DFT results

compound	symmetry	case	theory	remark	result
AgVS3	R3c	on the lattice of AgNbS3	PBEsol	-	average nearest-neighbor distance ⟨dNN⟩ 2.268 angstrom; average distance from the V site to its 6 nearest neighbors 2.464 angstrom
tetragonal O6SnSrTi2	P4mm	-	PBE	-	calculated band gap Eg 1.19 eV
monoclinic LaNbO8TaY	P2	(001) plane strained biaxially by +1.5%	PBEsol	-	mh* (harmonic average over directions) 1.808 m_0; strain energy Es 3.869 meV per atom; mean in-plane stress σ∥ (positive = tensile) 3.414 GPa
trigonal Pb3S2Se	P3m1	-	LDA	-	cell volume per atom 32.3 Å³/atom
SSeSn	-	2D form, +2.4% in-plane biaxial strain	rev-vdW-DF2	doubtful	electron affinity χ 5.41 eV
MoReS4	-	2D form	MS2	-	work function Φ 4.54 eV
monoclinic Br2I2InLi	P2/m	+2% equibiaxial strain in (100), other strain components zero	HSE06@PBE	-	calculated minimum direct band gap 2.641 eV
TiNbO4	I-4m2	+2.4% biaxial strain in the (001) plane	PBE	-	strain component in the direction normal to (001) -3.401 %
monoclinic Ge3O8Zr	Pm	-	rSCAN	doubtful: it includes the strain energy of another functional's geometry	E_form -2.17 eV/atom
HfSn3S4O4	Cmmm	-	r²SCAN	-	density of states within about 0.4 eV of the Fermi energy 0.087 states/eV per atom
trigonal CrN3TaTi	P3m1	-	PET-OMat-S (machine-learned potential)	-	softest optical mode frequency at q = 0 (negative if unstable) 68.19 cm⁻¹
trigonal HfO4Sn	P-3m1	(0001) plane strained biaxially by +2%	GW (G₀W₀@PBE)	-	calculated minimum direct band gap 3.375 eV
orthorhombic ordered Cd0.5Mg0.5SnO2	Imm2	-	PBE	-	density 4.985 g/cc; average nearest-neighbor distance ⟨dNN⟩ 2.111 angstrom; lattice constant a 5.588 angstrom; cell length b 5.696 angstrom; c-axis length 9.171 angstrom; average distance from the Mg site to its 4 nearest neighbors 2.037 angstrom
orthorhombic ordered Nb0.5Ta0.5Si0.5Ge0.5	Pmm2	at 10 gigapascals	CHGNet 0.3.0 (machine-learned potential)	doubtful: it relaxed to a cell whose proportions differ from the given one's by over 8%	cell volume per atom 15.9 Å³/atom
trigonal Si5Sn	P3m1	at the lattice parameters of GeSi5	r²SCAN	-	density of states within about 0.2 eV of the Fermi energy 0.059 states/eV per atom; G_Hill 55.63 GPa; VRH-averaged elastic modulus E 144.0 GPa; C11 193.9 GPa; C12 82.12 GPa; C13 68.42 GPa
cubic CaMgO8Pt6	Pm-3	+3% equibiaxial strain in (110), other strain components zero	PBE	-	average nearest-neighbor distance ⟨dNN⟩ 2.141 angstrom; shortest bond length from Ca to its first coordination sphere 2.585 angstrom; distance from calcium to the furthest atom in its first coordination sphere 2.766 angstrom